At the DFT-PBEsol level, SrAl2O4 (C2) (under biaxial strain of +0.75% in the (010) plane) shows a lowest optical phonon at the zone centre (negative if imaginary) of 68.64 cm⁻¹, a mean electronic relative permittivity of 2.954 and a long-wavelength refractive index (mean over directions) of 1.719. As measured, unstrained SrAl2O4 (P21) has a refractive index of 1.649 (at 589 nm, least principal value). At the optB88-vdW level, PtTe (R-3m) (under biaxial strain of +0.8% in the (0001) plane) shows a density of states within about 0.2 eV of the Fermi level of 0.530 states/eV per atom, a mean Fermi velocity of 6.962 10⁵ m/s, an energy relative to the unstrained cell of 1.544 meV/atom and a mean in-plane stress, positive in tension of 1.122 GPa. At the DFT-HSE06 level, BeZn4SeTe4 (Imm2) (-0.75% biaxial strain in the (001) plane) shows a calculated smallest direct gap of 2.347 eV. According to DFT-r2SCAN, NaRa2O6I (Fm-3m) has a lowest optical phonon at the zone centre (negative if imaginary) of 87.67 cm⁻¹, a mean electronic relative permittivity of 3.402, a long-wavelength refractive index (mean over directions) of 1.845 and a birefringence (extraordinary less ordinary index) of 0.000. According to DFT-HSE06, NbVN2 (Pmm2) (3 + 3 superlattice) has a calculated band gap of 0.00 eV. According to MS1, LaNiCuGa (R3m) (remark: doubtful: it includes the strain energy of another functional's geometry) has a formation energy of -0.44 eV/atom. At the PET-OMAD-S (machine-learned potential) level, Cu2ZnSnS4 (I-42m) shows a shear modulus (Hill average) of 27.79 GPa, a Young's modulus (Hill average) of 74.35 GPa, an elastic constant C11 of 97.58 GPa, an elastic constant C12 of 66.46 GPa, an elastic constant C13 of 65.39 GPa and an elastic constant C33 of 97.40 GPa. According to DFT-r2SCAN, Ge6S3Se2Te (C2/m) has a density of 4.959 g/cm³, a mean distance to the nearest neighbour of 2.558 Å, a lattice constant a of 17.39 Å, a lattice constant b of 3.885 Å, a lattice constant c of 8.257 Å and a β of the conventional cell of 101.0 °. At the PET-MAD-S 1.6 (machine-learned potential) level, MgZrZnSn (Pmmm) shows a volume of 19.7 Å³/atom. At the MACE-MPA-0 (machine-learned potential) level, BaEu5Ca2Mg4 (I4/mmm) shows a bulk modulus of 17 GPa. At the DFT-r2SCAN level, V3Al (Cmmm) shows a density of 5.446 g/cm³, a mean distance to the nearest neighbour of 2.567 Å, a lattice constant a of 3.066 Å, a lattice constant b of 4.239 Å, a lattice constant c of 8.435 Å and a mean distance from the Al site to its 8 nearest neighbours of 2.640 Å. According to DFT-PBEsol, Ca2InSbO6 (C2/m) (under biaxial strain of -1.6% in the (100) plane) has a volume of 12.4 Å³/atom.